{"formula": "hexagonal BaTlSb", "sg": "P63mc", "xc": "r²SCAN+SOC", "directionally averaged hole effective mass (harmonic mean) [mₑ]": 0.336}
{"formula": "tetragonal ordered Al2Sn0.5Ge0.5Te", "sg": "I-4", "xc": "GGA-PBEsol", "directionally averaged hole effective mass (harmonic mean) [mₑ]": 0.183, "formation energy referenced to the I-42d phases of Al2GeTe and Al2SnTe [meV atom⁻¹]": 6.037}
{"formula": "InSbS3", "sg": "C2/m", "case": "sheet, 2 layers", "xc": "LDA", "directionally averaged hole effective mass (harmonic mean) [mₑ]": 0.717}
{"formula": "monoclinic Li3Ba2NbN4", "sg": "C2/c", "xc": "MS0", "directionally averaged hole effective mass (harmonic mean) [mₑ]": 1.808}
{"formula": "monoclinic ordered Cs0.2K0.8H", "sg": "C2/m", "xc": "GGA-PBEsol", "remark": "doubtful", "directionally averaged hole effective mass (harmonic mean) [mₑ]": 1.379}
{"formula": "TlAu3O6", "sg": "C2/m", "xc": "MS-B86bl", "directionally averaged hole effective mass (harmonic mean) [mₑ]": 1.287}
{"formula": "monoclinic Cs2Ga2As2O", "sg": "C2/m", "xc": "r²SCAN+D4", "remark": "doubtful", "directionally averaged hole effective mass (harmonic mean) [mₑ]": 0.505}
{"formula": "tetragonal ordered Mg0.4Zn0.6S0.8Se0.2", "sg": "I-4m2", "xc": "optPBE-vdW", "remark": "doubtful", "directionally averaged hole effective mass (harmonic mean) [mₑ]": 0.486}
{"formula": "hexagonal molybdenum(IV) telluride", "sg": "P-6m2", "case": "nanosheet, 2 layers", "xc": "r²SCAN+rVV10", "directionally averaged hole effective mass (harmonic mean) [mₑ]": 0.628}
{"formula": "triclinic ordered Ge0.5Sn0.25Si0.25O2", "sg": "P-1", "xc": "GGA-PBEsol", "directionally averaged hole effective mass (harmonic mean) [mₑ]": 1.337, "formation energy referenced to the P21/c phases of GeSiO4 and GeSnO4 [meV atom⁻¹]": 33.91}
{"formula": "HgGaTeI", "sg": "P3m1", "case": "sheet, 1 layer", "xc": "r²SCAN+rVV10", "directionally averaged hole effective mass (harmonic mean) [mₑ]": 0.485}
{"formula": "triclinic ordered BeAl0.5Ga0.5SiN3", "sg": "P1", "xc": "HSE06", "directionally averaged hole effective mass (harmonic mean) [mₑ]": 0.819, "formation energy referenced to the Cc phases of BeAlSiN3 and BeGaSiN3 [meV atom⁻¹]": 1.097}